DFT results

Formula; Space group; Case; Method; Remark; Result
tetragonal Pt5Cd; P4/mmm; -; TPSS; doubtful: it includes the strain energy of another functional's geometry; enthalpy of formation -0.10 eV per atom
rhombohedral manganese hexafluorotitanate (MnTiF6); R-3; -; BLYP; -; largest on-site spin moment 4.520 μB
trigonal MgHg7SSe7; P3m1; -; HSEsol+SOC; doubtful: the gap is so narrow that the bands may be crossed or inverted; calculated direct band gap 0.101 eV
orthorhombic Cs2Li4BiSb; Pmm2; -; PBEsol+D3(BJ)+SOC; -; enthalpy of formation -0.57 eV per atom
Si5C3Ge2; I-4m2; +1.6% biaxial strain in the (001) plane; PBEsol; without LO-TO splitting; highest phonon wavenumber at q = 0 (without LO–TO splitting) 698 cm⁻¹
hexagonal molybdenum dinitride (MoN2); P6422; -; MACE-MPA-0 (machine-learned potential); -; enthalpy of formation -0.01 eV per atom
orthorhombic Ga2Al3P3As2; Imm2; at p = 3 GPa; HSE06; -; calculated direct band gap 2.188 eV
Nb2AgCl12; P-1; -; r2SCAN+D3(BJ); doubtful: the average over energy may be far from the value at the Fermi level itself, and can even change the other way; density of electronic states g(E) within roughly 0.4 eV on either side of the Fermi level 0.196 states/eV per atom
orthorhombic Mg2NiO3; Immm; uniaxial [100] strain of -1%; r2SCAN; -; "highest phonon frequency at q = 0 for the cell used in the calculation 572.2 cm⁻¹; largest on-site spin moment 1.635 μB; strain energy per atom 0.924 meV/atom; uniaxial stress σ (positive in tension) -3.235 GPa"
tetragonal SrAuZn2Sn; I4mm; -; PET-MAD-S 1.6 (machine-learned potential); without LO-TO splitting; highest phonon wavenumber at q = 0 (without LO–TO splitting) 164 cm⁻¹
tetragonal CdNi2Si2; I4/mmm; -; LDA; -; density of electronic states g(E) within roughly 0.2 eV on either side of the Fermi level 0.465 states/eV per atom
Cu3Au-type TiPt3; -; uniaxial [111] strain of +2%; EAM (force field); -; lowest optical phonon frequency at Γ (imaginary shown as negative) 86.17 cm⁻¹
ZrSnO4; Cmmm; -; HSE06; -; calculated bandgap energy 3.88 eV
monoclinic BaSr2Zn3O6; C2; -; r2SCAN; doubtful; mh* (harmonic average over directions) 2.407 m0
rhombohedral VN2S6; R3; biaxial ε∥ = +0.75%, (0001) plane; rVV10; -; "density of electronic states g(E) within roughly 0.2 eV on either side of the Fermi level 0.430 states/eV per atom; strain energy per atom 0.822 meV/atom; mean in-plane stress σ∥ (positive = tensile) 0.983 GPa"
tetragonal Ba2Ca2As2O; I4/mmm; -; r2SCAN; -; mh* (harmonic average over directions) 0.300 m0
HgZn3STe3; P3m1; -; MACE-MPA-0 (machine-learned potential); without LO-TO splitting; highest phonon wavenumber at q = 0 (without LO–TO splitting) 272 cm⁻¹
Ti2NbAl5; Pmm2; -; PBEsol; -; "density of electronic states g(E) within roughly 0.2 eV on either side of the Fermi level 0.497 states/eV per atom; shear modulus (VRH average) 83.40 GPa; Hill Young's modulus EH 204.4 GPa; Hill-averaged Poisson ratio 0.226; longitudinal sound speed in the polycrystalline material 7.430 km/s; polycrystalline transverse sound velocity 4.422 km/s"
orthorhombic Ta2VSi2Ge; Cmmm; -; N12; -; density of electronic states g(E) within roughly 0.2 eV on either side of the Fermi level 0.559 states/eV per atom
CaY2InC; P4/mmm; -; r2SCAN; -; atomic volume 24.4 A^3/atom
rhombohedral MgCdO2; R3m; -; HSE06; -; calculated direct band gap 2.154 eV
monoclinic dicobalt boride (Co2B); C2/m; -; PBEsol; -; bulk elastic modulus 274 GPa
monoclinic InGaSTe2; Cc; biaxial ε∥ = -0.5%, (001) plane; PBEsol; doubtful; low-frequency dielectric constant 13.5
monoclinic Ag2CdGeSeTe3; Cm; uniaxial [100] strain of -1%; PBEsol; without LO-TO splitting; highest phonon wavenumber at q = 0 (without LO–TO splitting) 237 cm⁻¹